Relaxed structures from a DFT study of O on Sb's site at the Sb core of the 90° Shockley partial in GaSb (F-43m)

They can include metastable forms and reference structures, such as a clean host or a free molecule. Learned potentials proposed many of the starting structures, and made any amorphous part.

The defect in the dipole's cell (Ga288OSb287, charge -2, net moment 1 μB), relaxed in r2SCAN:
576
Lattice="21.2393 -21.3152 0.0118 23.7565 21.3152 -0.032 0 0 17.3492" pbc="T T T"
Ga 24.589 -17.307 0.009
Sb 24.486 -14.648 0.007
Ga 19.458 -13.767 0.007
Ga 26.952 -13.708 0.004
Sb 11.875 -11.133 0.012
Sb 19.434 -11.102 0.008
Sb 26.923 -11.066 0.004
Ga 21.945 -10.211 0.007
Sb 21.984 -7.551 0.012
Sb 29.438 -7.542 0.006
Ga 16.979 -6.654 0.002
Ga 24.493 -6.653 0.009
Ga 31.926 -6.661 0.027
Ga 9.307 -6.628 0.013
Sb 9.216 -3.96 0.015
Sb 17.105 -3.989 0
Sb 24.614 -3.996 0.016
Sb 32 -4.022 0.03
Ga 4.151 -3.106 0.011
Ga 19.658 -3.109 0.01
Ga 27.124 -3.089 0.008
Sb 20.014 -0.46 0.012
Sb 27.494 -0.451 -0.008
Ga 1.224 0.445 0.024
Ga 22.532 0.452 0.001
Sb 22.855 3.101 0.009
Sb 30.429 3.054 -0.001
Sb 15.515 3.241 0.004
Ga 33.062 3.773 -0.01
Ga 25.383 4.002 0.012
Ga 17.995 4.062 0.007
Sb 33.096 6.51 -0.006
Sb 18.064 6.696 0.004
Sb 25.502 6.661 0.005
Ga 28.027 7.54 0.009
Ga 35.608 7.474 -0.023
Ga 20.552 7.567 0.001
Sb 20.574 10.212 -0.003
Sb 28.065 10.205 -0.001
Ga 15.59 11.116 -0.006
Ga 23.063 11.107 -0.009
Ga 30.587 11.082 0.005
Sb 15.547 13.763 0.003
Sb 23.024 13.762 -0.019
Sb 30.56 13.755 -0.011
Ga 25.516 14.654 -0.018
Sb 25.412 17.311 -0.03
Sb 3.771 -0.449 0.094
Ga 8.602 0.433 0.076
Ga 34.476 -3.123 0.159
Ga 14.951 0.68 0.349
Sb 34.974 -0.541 0.478
Ga 12.661 0.668 1.345
Sb 37.537 -0.64 1.944
Sb 13.23 -3.865 2.003
Sb 11.876 3.162 2.024
Sb 30.626 -11.086 2.148
Ga 13.174 -6.557 2.093
Ga 37.999 -3.233 2.146
Ga 15.86 -3.046 2.148
Ga 26.252 0.46 2.15
Ga 42.463 0.451 2.086
Ga 36.896 3.816 2.145
Ga 7.027 4.06 2.121
Ga 14.285 4.159 2.135
Sb 36.873 6.536 2.145
Ga 9.413 7.603 2.098
Sb 19.283 13.738 2.147
Ga 21.756 14.642 2.144
Sb 21.647 17.293 2.123
Ga 24.115 18.195 2.13
Sb 23.745 20.851 2.132
Sb 18.357 -18.207 2.152
Ga 20.849 -17.305 2.168
Sb 20.738 -14.65 2.17
Sb 28.187 -14.616 2.154
Ga 15.638 -13.816 2.171
Ga 23.232 -13.759 2.171
Sb 15.645 -11.123 2.167
Sb 23.196 -11.103 2.172
Ga 33.124 -10.265 2.162
Ga 10.623 -10.185 2.183
Ga 18.168 -10.217 2.179
Ga 25.686 -10.199 2.176
Sb 33.117 -7.644 2.168
Sb 10.636 -7.48 2.175
Sb 18.211 -7.541 2.189
Sb 25.717 -7.548 2.178
Ga 35.587 -6.773 2.247
Ga 20.739 -6.66 2.183
Ga 28.211 -6.66 2.171
Sb 5.462 -3.976 2.189
Sb 20.867 -3.996 2.195
Sb 28.311 -4.009 2.175
Ga 23.397 -3.096 2.183
Ga 30.805 -3.131 2.19
Ga 7.967 -3.023 2.228
Sb 31.072 -0.479 2.161
Sb 23.71 -0.444 2.188
Ga 18.911 0.448 2.217
Ga 5.084 0.457 2.244
Sb 4.592 3.102 2.166
Sb 19.147 3.107 2.181
Sb 26.629 3.104 2.179
Ga 21.648 3.998 2.182
Ga 29.203 3.964 2.184
Sb 29.293 6.636 2.175
Sb 21.764 6.654 2.172
Sb 14.347 6.771 2.168
Ga 31.853 7.458 2.178
Ga 16.838 7.588 2.163
Ga 24.266 7.556 2.174
Sb 16.84 10.225 2.158
Sb 24.306 10.216 2.165
Sb 31.874 10.166 2.165
Ga 19.326 11.095 2.161
Ga 26.813 11.11 2.165
Sb 26.79 13.774 2.155
Ga 29.302 14.67 2.163
Sb 35.558 -4.154 2.315
Sb 16.416 -0.428 2.252
Sb 34.267 2.943 2.26
Sb 7.677 -0.357 2.413
Ga 33.587 0.332 2.531
Sb 12.671 -0.378 3.876
Ga 38.685 0.435 4.148
Ga 12.082 -2.977 4.227
Sb 41.252 -0.466 4.24
Ga 10.669 4.116 4.223
Sb 22.113 -18.207 4.336
Ga 24.59 -17.307 4.345
Sb 16.963 -14.661 4.334
Sb 24.474 -14.657 4.341
Ga 19.472 -13.767 4.34
Ga 26.952 -13.763 4.337
Sb 11.881 -11.123 4.349
Sb 19.444 -11.105 4.341
Sb 26.904 -11.117 4.339
Ga 14.391 -10.17 4.326
Ga 21.952 -10.216 4.342
Ga 29.386 -10.242 4.324
Sb 21.99 -7.556 4.346
Sb 29.383 -7.612 4.338
Sb 14.411 -7.472 4.303
Ga 31.882 -6.83 4.336
Ga 24.494 -6.653 4.345
Sb 31.88 -4.218 4.337
Sb 39.223 -4.069 4.325
Sb 24.617 -3.998 4.348
Ga 4.116 -3.118 4.339
Ga 27.125 -3.104 4.343
Sb 3.748 -0.458 4.338
Sb 27.392 -0.451 4.348
Ga 29.89 0.431 4.306
Ga 1.232 0.453 4.304
Sb 15.431 3.11 4.282
Sb 38.311 3.079 4.298
Sb 8.203 3.232 4.324
Ga 17.917 3.998 4.338
Ga 25.399 4.002 4.349
Ga 40.826 3.991 4.291
Sb 10.653 6.745 4.252
Sb 18.026 6.656 4.335
Sb 25.519 6.667 4.341
Ga 20.522 7.534 4.335
Ga 35.629 7.487 4.324
Ga 13.125 7.614 4.338
Ga 28.047 7.554 4.34
Sb 13.117 10.235 4.341
Sb 20.556 10.185 4.324
Sb 28.091 10.228 4.332
Ga 23.044 11.093 4.329
Ga 30.625 11.11 4.334
Sb 23.008 13.75 4.314
Sb 30.628 13.809 4.324
Ga 18.055 14.603 4.328
Ga 25.5 14.641 4.316
Sb 25.387 17.297 4.302
Ga 20.415 18.199 4.294
Ga 16.958 -6.611 4.356
Ga 9.391 -6.512 4.354
Sb 17.048 -3.937 4.37
Sb 9.416 -3.796 4.357
Ga 19.624 -3.085 4.361
Sb 19.989 -0.437 4.446
Ga 15.156 0.434 4.4
Ga 22.541 0.452 4.397
Sb 22.869 3.103 4.352
Sb 30.437 3.053 4.376
Ga 33.065 3.87 4.434
Sb 33.094 6.568 4.395
Ga 15.62 11.045 4.351
Sb 15.604 13.666 4.37
Ga 34.3 -3.286 4.491
Ga 8.789 0.664 4.689
Sb 33.802 -0.705 5.026
Ga 11.072 0.656 5.696
Sb 31.189 -0.661 6.331
Sb 37.705 -0.505 6.39
Ga 42.516 0.455 6.403
Sb 11.815 3.149 6.373
Ga 9.424 7.584 6.443
Sb 18.352 -18.209 6.502
Ga 20.848 -17.312 6.51
Sb 20.735 -14.654 6.514
Sb 28.183 -14.609 6.522
Ga 15.699 -13.755 6.505
Ga 23.231 -13.767 6.515
Sb 15.673 -11.081 6.492
Sb 23.189 -11.11 6.516
Sb 30.63 -11.095 6.49
Ga 10.625 -10.188 6.522
Ga 18.194 -10.201 6.509
Ga 25.679 -10.214 6.508
Ga 33.116 -10.235 6.523
Sb 25.702 -7.565 6.516
Sb 33.111 -7.612 6.532
Sb 10.636 -7.486 6.521
Sb 18.232 -7.537 6.507
Ga 20.758 -6.656 6.515
Ga 28.196 -6.699 6.511
Ga 13.17 -6.561 6.494
Sb 28.266 -4.058 6.521
Sb 5.431 -4.006 6.499
Sb 20.885 -3.997 6.514
Sb 13.218 -3.866 6.484
Ga 30.76 -3.26 6.498
Ga 37.975 -3.17 6.475
Ga 7.925 -3.051 6.502
Ga 23.416 -3.097 6.521
Ga 4.847 0.45 6.549
Sb 4.587 3.114 6.505
Sb 19.118 3.101 6.514
Sb 26.63 3.115 6.528
Ga 14.3 4.018 6.468
Ga 21.633 3.987 6.512
Ga 29.189 3.987 6.521
Ga 37.045 3.97 6.513
Ga 7.034 4.071 6.519
Sb 21.754 6.648 6.506
Sb 36.948 6.641 6.496
Sb 14.324 6.669 6.49
Sb 29.288 6.653 6.521
Ga 16.812 7.54 6.511
Ga 24.259 7.546 6.504
Sb 16.837 10.182 6.526
Sb 24.299 10.206 6.496
Sb 31.868 10.187 6.52
Ga 19.326 11.061 6.495
Ga 26.806 11.095 6.497
Sb 19.302 13.703 6.481
Sb 26.775 13.757 6.485
Ga 21.766 14.642 6.484
Ga 29.283 14.647 6.48
Sb 21.668 17.299 6.466
Ga 24.137 18.204 6.474
Sb 23.818 20.867 6.459
Ga 35.607 -6.809 6.55
Sb 35.584 -4.19 6.582
Ga 15.813 -3.005 6.563
Sb 23.777 -0.451 6.55
Sb 7.332 -0.433 6.608
Ga 18.678 0.456 6.601
Ga 26.3 0.467 6.553
Sb 34.526 3.044 6.619
Ga 31.839 7.49 6.556
Sb 16.073 -0.344 6.75
Ga 35.273 0.479 6.861
Sb 11.07 -0.409 8.205
Ga 38.919 0.431 8.521
Sb 14.446 -7.525 8.641
Sb 39.23 -4.105 8.615
Ga 11.711 -3.004 8.552
Sb 41.403 -0.467 8.605
Ga 10.681 4.099 8.562
Sb 10.644 6.728 8.613
Ga 18.062 14.575 8.641
Sb 25.414 17.313 8.647
Ga 20.418 18.184 8.634
Sb 22.114 -18.207 8.683
Ga 24.589 -17.307 8.684
Sb 16.97 -14.647 8.681
Sb 24.486 -14.649 8.684
Ga 19.478 -13.755 8.687
Ga 26.952 -13.71 8.68
Sb 11.881 -11.121 8.694
Sb 19.444 -11.09 8.686
Sb 26.923 -11.068 8.68
Ga 14.403 -10.208 8.668
Ga 21.954 -10.204 8.686
Ga 29.415 -10.191 8.659
Sb 21.991 -7.543 8.691
Sb 29.437 -7.547 8.679
Ga 31.93 -6.674 8.696
Ga 9.306 -6.626 8.688
Ga 16.984 -6.649 8.68
Ga 24.501 -6.648 8.69
Sb 9.213 -3.959 8.69
Sb 17.11 -3.985 8.677
Sb 24.623 -3.988 8.695
Sb 31.988 -4.029 8.707
Ga 4.153 -3.105 8.686
Ga 19.663 -3.104 8.689
Ga 27.139 -3.09 8.691
Sb 20.026 -0.456 8.694
Sb 27.612 -0.457 8.661
Ga 1.233 0.449 8.709
Ga 30.228 0.431 8.661
Ga 22.551 0.452 8.695
Sb 8.264 3.114 8.659
Sb 22.855 3.103 8.685
Sb 30.491 3.076 8.671
Sb 38.342 3.051 8.676
Sb 15.512 3.241 8.679
Ga 25.383 4.004 8.689
Ga 40.836 4.006 8.658
Ga 17.991 4.065 8.684
Sb 33.116 6.521 8.719
Sb 18.061 6.699 8.683
Sb 25.499 6.663 8.68
Ga 28.024 7.54 8.686
Ga 35.628 7.489 8.674
Ga 13.127 7.581 8.656
Ga 20.549 7.567 8.675
Sb 13.12 10.211 8.668
Sb 20.574 10.212 8.671
Sb 28.063 10.206 8.672
Ga 15.607 11.071 8.697
Ga 23.062 11.109 8.665
Ga 30.582 11.091 8.677
Sb 15.583 13.706 8.73
Sb 23.025 13.763 8.656
Sb 30.556 13.762 8.661
Ga 25.517 14.656 8.657
Ga 34.514 -3.279 8.793
Sb 3.776 -0.448 8.774
Ga 8.595 0.433 8.751
Ga 33.124 3.787 8.806
Ga 14.945 0.68 9.024
Sb 35.049 -0.712 9.265
Ga 12.656 0.667 10.019
Sb 37.657 -0.666 10.558
Sb 13.229 -3.863 10.678
Sb 11.873 3.161 10.701
Sb 18.379 -18.202 10.849
Sb 28.191 -14.608 10.832
Sb 15.647 -11.125 10.846
Sb 30.631 -11.07 10.828
Ga 33.124 -10.237 10.848
Ga 28.22 -6.657 10.85
Ga 13.174 -6.555 10.77
Ga 38.04 -3.274 10.8
Ga 15.859 -3.046 10.823
Ga 26.348 0.45 10.841
Ga 42.496 0.46 10.814
Sb 4.594 3.106 10.843
Sb 26.641 3.104 10.846
Ga 7.028 4.066 10.797
Ga 14.283 4.157 10.812
Sb 36.878 6.522 10.832
Sb 29.296 6.632 10.843
Sb 21.761 6.657 10.846
Sb 14.348 6.768 10.847
Ga 9.416 7.614 10.778
Ga 24.262 7.559 10.848
Sb 24.305 10.219 10.839
Sb 31.868 10.191 10.839
Ga 19.332 11.09 10.839
Ga 26.811 11.112 10.839
Sb 19.293 13.732 10.829
Sb 26.789 13.776 10.83
Ga 21.765 14.638 10.825
Ga 29.299 14.676 10.837
Sb 21.658 17.289 10.809
Ga 24.124 18.195 10.813
Sb 23.769 20.853 10.83
Ga 20.867 -17.299 10.854
Sb 20.746 -14.645 10.853
Ga 15.643 -13.821 10.853
Ga 23.239 -13.754 10.851
Sb 23.203 -11.098 10.851
Ga 10.624 -10.177 10.864
Ga 18.17 -10.216 10.857
Ga 25.693 -10.193 10.854
Sb 33.115 -7.605 10.862
Sb 10.636 -7.475 10.851
Sb 18.214 -7.54 10.866
Sb 25.725 -7.544 10.857
Ga 35.593 -6.77 10.943
Ga 20.744 -6.657 10.861
Sb 5.46 -3.972 10.866
Sb 20.877 -3.992 10.872
Sb 28.311 -4.009 10.86
Ga 23.411 -3.09 10.866
Ga 30.802 -3.144 10.883
Ga 7.966 -3.021 10.904
Sb 31.19 -0.517 10.944
Sb 16.412 -0.428 10.924
Sb 23.772 -0.443 10.863
Ga 18.905 0.449 10.888
Ga 5.085 0.46 10.925
Sb 19.145 3.107 10.854
Ga 36.908 3.795 10.86
Ga 21.645 4.001 10.855
Ga 29.211 3.952 10.862
Ga 31.841 7.496 10.861
Ga 16.842 7.579 10.853
Sb 16.849 10.212 10.864
Sb 35.584 -4.132 11.015
Sb 7.677 -0.356 11.091
Sb 34.314 2.806 11.05
Ga 33.753 0.078 11.425
Sb 12.669 -0.378 12.55
Ga 12.081 -2.976 12.902
Sb 41.202 -0.477 12.915
Ga 38.597 0.381 12.919
Ga 10.67 4.12 12.899
Sb 10.654 6.75 12.928
Sb 22.128 -18.2 13.022
Ga 24.603 -17.293 13.025
Sb 16.956 -14.675 13.016
Sb 24.49 -14.639 13.019
Ga 19.466 -13.772 13.019
Ga 26.969 -13.734 13.015
Sb 11.881 -11.128 13.024
Sb 19.443 -11.108 13.019
Sb 26.935 -11.08 13.017
Ga 14.387 -10.174 13.003
Ga 21.952 -10.214 13.02
Ga 29.419 -10.175 13.003
Sb 21.997 -7.554 13.022
Sb 14.41 -7.476 12.977
Sb 29.444 -7.528 13.018
Ga 31.943 -6.665 13.027
Ga 16.956 -6.613 13.031
Ga 24.503 -6.646 13.024
Ga 9.39 -6.507 13.029
Sb 39.222 -4.078 13.011
Sb 24.635 -3.991 13.028
Sb 31.984 -4.014 13.048
Sb 17.048 -3.938 13.043
Sb 9.416 -3.794 13.032
Ga 4.116 -3.117 13.02
Ga 19.623 -3.086 13.033
Ga 27.148 -3.088 13.041
O 34.317 -0.906 12.978
Sb 3.754 -0.457 13.024
Sb 27.499 -0.447 13.046
Ga 1.241 0.458 13.002
Sb 38.313 3.039 12.995
Sb 15.433 3.106 12.956
Sb 22.869 3.103 13.019
Sb 8.204 3.235 13
Ga 17.919 3.992 13.016
Ga 25.399 4 13.017
Ga 40.822 3.978 12.981
Sb 18.031 6.648 13.018
Sb 33.086 6.585 13.045
Sb 25.516 6.666 13.009
Ga 20.524 7.535 13.013
Ga 35.621 7.481 13.004
Ga 13.126 7.619 13.013
Ga 28.043 7.553 13.008
Sb 13.117 10.243 13.018
Sb 20.559 10.187 13.006
Sb 28.089 10.228 13.001
Ga 15.613 11.068 13.04
Ga 23.047 11.093 13.007
Ga 30.617 11.127 13.007
Sb 23.011 13.749 12.997
Sb 30.624 13.821 12.998
Ga 18.056 14.601 13.004
Ga 25.502 14.64 12.995
Sb 25.388 17.297 12.986
Ga 20.411 18.196 12.974
Ga 34.367 -2.851 13.05
Sb 19.991 -0.439 13.108
Ga 15.153 0.432 13.072
Ga 30.048 0.415 13.139
Ga 22.544 0.451 13.051
Sb 30.44 3.065 13.051
Ga 33.046 3.898 13.123
Sb 15.593 13.698 13.077
Ga 8.792 0.667 13.366
Ga 11.074 0.658 14.371
Ga 34.485 -0.061 14.854
Sb 37.391 -0.554 15.047
Sb 11.818 3.15 15.047
Ga 37.973 -3.135 15.145
Ga 42.464 0.438 15.09
Ga 14.303 4.016 15.141
Ga 9.427 7.598 15.116
Sb 23.785 20.867 15.134
Sb 18.35 -18.218 15.183
Ga 20.845 -17.313 15.188
Sb 20.736 -14.654 15.19
Sb 28.189 -14.6 15.197
Ga 15.646 -13.807 15.179
Ga 23.232 -13.76 15.189
Sb 15.65 -11.119 15.165
Sb 23.199 -11.101 15.189
Sb 30.635 -11.078 15.164
Ga 10.623 -10.187 15.193
Ga 18.173 -10.223 15.183
Ga 25.691 -10.192 15.182
Ga 33.117 -10.21 15.191
Sb 18.222 -7.553 15.18
Sb 33.105 -7.581 15.203
Sb 10.635 -7.485 15.194
Sb 25.729 -7.54 15.191
Ga 20.748 -6.665 15.187
Ga 13.169 -6.562 15.167
Ga 28.225 -6.644 15.19
Ga 35.548 -6.645 15.19
Sb 5.433 -4.007 15.178
Sb 20.879 -4.005 15.186
Sb 28.337 -3.999 15.206
Sb 35.51 -3.987 15.214
Sb 13.218 -3.867 15.158
Ga 7.926 -3.051 15.179
Ga 23.409 -3.102 15.191
Ga 30.818 -3.068 15.214
Ga 15.812 -3.007 15.235
Sb 23.759 -0.454 15.204
Sb 31.453 -0.506 15.191
Ga 4.856 0.453 15.229
Ga 26.274 0.463 15.194
Sb 34.38 2.795 15.167
Sb 4.595 3.118 15.183
Sb 19.123 3.095 15.188
Sb 26.62 3.112 15.194
Ga 36.897 3.834 15.159
Ga 21.637 3.986 15.183
Ga 29.175 3.993 15.195
Ga 7.04 4.078 15.195
Sb 36.893 6.547 15.163
Sb 21.757 6.647 15.18
Sb 14.327 6.667 15.16
Sb 29.281 6.658 15.187
Ga 16.813 7.543 15.186
Ga 24.263 7.543 15.178
Ga 31.829 7.509 15.207
Sb 16.837 10.187 15.201
Sb 24.302 10.204 15.172
Sb 31.862 10.199 15.184
Ga 19.324 11.069 15.173
Ga 26.809 11.091 15.171
Sb 19.294 13.712 15.165
Sb 26.778 13.754 15.161
Ga 21.76 14.644 15.162
Ga 29.284 14.646 15.16
Sb 21.655 17.299 15.15
Ga 24.124 18.206 15.153
Sb 7.337 -0.433 15.286
Ga 18.677 0.452 15.267
Sb 16.072 -0.345 15.42
Sb 11.075 -0.408 16.879
Ga 11.713 -3.005 17.226
Ga 30.061 0.409 17.246
Ga 38.73 0.363 17.163
Ga 10.684 4.1 17.234
Sb 16.948 -14.668 17.349
Ga 14.394 -10.216 17.337
Ga 29.414 -10.185 17.334
Sb 14.442 -7.532 17.312
Sb 39.189 -4.087 17.303
Sb 41.279 -0.473 17.255
Sb 38.281 3.014 17.314
Sb 8.268 3.114 17.333
Ga 40.78 3.981 17.316
Sb 10.646 6.729 17.283
Ga 13.13 7.581 17.322
Sb 13.12 10.211 17.327
Ga 18.039 14.597 17.317
Ga 20.382 18.191 17.307
Sb 22.116 -18.21 17.355
